## thermal ALD of CoSi2 on Si-terminated CoSi2(111) from Co(CH2CHCH2)(CO)3, then SiCl4, then H2, doses: 10 Pa for 2 s then 100 Pa for 10 s then 100 Pa for 10 s, with 5 s purges
a mean-field microkinetic model on optB88-vdW//rev-vdW-DF2 (worse than guessing on published processes) results
remark: this model missed its lab check; growth from the precursor alone may be false; the model has no sink for the precursor's carbon, so any that stays limits growth; unlimited, CVD-like growth from an endless supply of gas, off the film's composition, with solid C favoured; not yet steady
net GPC (Co, 300 °C): 0.53 atoms/nm²
net GPC (Si, 300 °C): 0.0062 atoms/nm²

## thermal ALD of CoSi on Co/Si-terminated CoSi(100) from Co(acac)3, then SiH3Cl, doses: 10 Pa for 2 s then 100 Pa for 10 s, with 5 s purges, acac: acetylacetonate
a mean-field microkinetic model on rev-vdW-DF2 (worse than guessing on published processes) results
remark: this model missed its lab check; the model has no sink for the precursor's carbon, so any that stays limits growth; no growth of CoSi, with solid SiC favoured; that may be false, as this functional puts deposition too far uphill
net GPC (Co, 300 °C): 0.00 atoms/nm²
net GPC (Si, 300 °C): 0.00 atoms/nm²
net GPC (Co, 400 °C): 0.00 atoms/nm²
net GPC (Si, 400 °C): 0.00 atoms/nm²